DFT results

[r²SCAN+rVV10 with HSE06 band edges] Fm-3m Pt(110) on P21/c LaTaO4(100) (remark: this method failed a lab check: a barrier's change between two metals on one substrate): n-type barrier height = 1.42 eV, p-type barrier height = 3.58 eV
[r²SCAN+rVV10 with HSE06 band edges] emplectite BiCuS₂(001) covered by hexagonal AuSn(101̄0) (remark: this method failed a lab check: a barrier's change between two metals on one substrate): n-type barrier height = -0.0619 eV, p-type barrier height = 1.26 eV
[r²SCAN+rVV10 with HSE06 band edges] Tl(0001) contact to 1L α-In₂Se₃ (tetrahedral In down) (remark: this method failed a lab check: a barrier's change between two contacts, against spectra): n-type barrier height = 0.0426 eV, p-type barrier height = 1.50 eV
[r²SCAN+rVV10 with HSE06 band edges] Fd-3m SrPd2(100) on P63mc InN(10-10) (remark: this method failed a lab check: a barrier's change between two metals on one substrate): n-type barrier height = -0.672 eV, p-type barrier height = 1.36 eV
[r²SCAN+rVV10 with HSE06 band edges] orthorhombic ZnSiN₂(010) covered by tetragonal TiAl₃(101), fit 2 (remark: this method failed a lab check: a barrier's change between two metals on one substrate): n-type barrier height = 2.04 eV, p-type barrier height = 2.84 eV
[r²SCAN+rVV10 with HSE06 band edges] ilmenite-type CaSnO₃(101̄4) covered by rhombohedral LaCuO₃(011̄2) (remark: this method failed a lab check: a barrier's change between two metals on one substrate): n-type barrier height = 2.35 eV, p-type barrier height = 2.45 eV
[r²SCAN+rVV10 with HSE06 band edges] P-6m2 WC(10-10) on Pm-3m PbTiO3(100), fit 2 (remark: this method failed a lab check: a barrier's change between two metals on one substrate): n-type barrier height = 1.03 eV, p-type barrier height = 1.68 eV
[r²SCAN+rVV10 with HSE06 band edges] Pm-3m CuAu3(110) on F-43m ZnSe(110) (remark: this method failed a lab check: a barrier's change between two metals on one substrate): n-type barrier height = 1.08 eV, p-type barrier height = 1.26 eV
[r²SCAN+rVV10 with HSE06 band edges] tetragonal Ba₂ZrO₄(001) covered by orthorhombic IrSi(101) (remark: this method failed a lab check: a barrier's change between two metals on one substrate): n-type barrier height = 0.731 eV, p-type barrier height = 3.88 eV
[r²SCAN+rVV10 with HSE06 band edges] cubic CuI(110) covered by TiSi₂(010) (Fddd) (remark: this method failed a lab check: a barrier's change between two metals on one substrate): n-type barrier height = 1.55 eV, p-type barrier height = 1.01 eV
[r²SCAN+rVV10 with HSE06 band edges] trigonal Ge₂Sb₂Te₅(0001) covered by cubic TaC(100) (remark: this method failed a lab check: a barrier's change between two metals on one substrate): n-type barrier height = -0.209 eV, p-type barrier height = 0.542 eV
[r²SCAN+rVV10 with HSE06 band edges] Fd-3m PrMg2(100) on I-42m Cu2ZnSiTe4(001) (remark: this method failed a lab check: a barrier's change between two metals on one substrate; 4f levels left out): n-type barrier height = 0.216 eV, p-type barrier height = 0.662 eV
[r²SCAN+rVV10 with HSE06 band edges] rhombohedral CuAlO₂(011̄2) covered by cubic ScAl₃(100) (remark: this method failed a lab check: a barrier's change between two metals on one substrate): n-type barrier height = 1.58 eV, p-type barrier height = 1.91 eV
[r²SCAN+rVV10 with HSE06 band edges] cubic Ge(100) covered by δ-NbN(100) (remark: this method failed a lab check: a barrier's change between two metals on one substrate): n-type barrier height = 0.899 eV, p-type barrier height = -0.228 eV
[r²SCAN+rVV10 with HSE06 band edges] Pnma Cr3C(010) on Fm-3m CaF2(111) (remark: this method failed a lab check: a barrier's change between two metals on one substrate): n-type barrier height = 2.51 eV, p-type barrier height = 6.99 eV
[r²SCAN+rVV10 with HSE06 band edges] cubic FeSi(100) covered by fcc Ag(100) (remark: this method failed a lab check: a barrier's change between two metals on one substrate): n-type barrier height = 0.794 eV, p-type barrier height = 0.661 eV